Simulation summary

- an N dangling bond (backed by three Ga) with Se in place of the N near the interface of SiO2 on the polar faces of Al0.25Ga0.75N, 1.1 Å into the Al0.25Ga0.75N from interface 2, the N face, (000-1), of Al0.25Ga0.75N against SiO2: r²SCAN (remark: one site in one model; shallow levels aren't counted; the defect moves or rebonds away from this site) stable defect charge at E_F − E_V = 0, with E_V that of Al₀.₂₅Ga₀.₇₅N 2 e, equilibrium charge state with E_F at the conduction band edge of Al₀.₂₅Ga₀.₇₅N 0.00 e
- N substituting for O near the interface of Al₂O₃ on Al₀.₂₅Ga₀.₇₅N(0001), N-face (0001̄) Al₀.₂₅Ga₀.₇₅N/a-Al₂O₃ interface 2, site 1.7 Å into the Al₂O₃, bonded to 3 Al: TASK (remark: one site in one model; shallow levels aren't counted; the defect moves or rebonds away from this site) stable defect charge at E_F − E_V = 0, with E_V that of Al₀.₂₅Ga₀.₇₅N 0.00 e, equilibrium charge state with E_F at the conduction band edge of Al₀.₂₅Ga₀.₇₅N -1 e
- an N dangling bond (backed by two Si and one Ga) with O in place of the N near the interface of Si3N4 on the polar faces of Al0.25Ga0.75N, 1.4 Å into the amorphous Si3N4 from interface 1, the metal face, (0001), of Al0.25Ga0.75N against Si3N4: TASK (remark: one site in one model; shallow levels aren't counted; the defect moves or rebonds away from this site; the carrier is trapped on other atoms nearby; its depth differs with its charge) stable defect charge at E_F − E_V = 0, with E_V that of Al₀.₂₅Ga₀.₇₅N 1 e, equilibrium charge state with E_F at the conduction band edge of Al₀.₂₅Ga₀.₇₅N -2 e